Computed values

hcp lanthanum by PBE (remark: doubtful) -> mean Fermi velocity 2.821 10⁵ m/s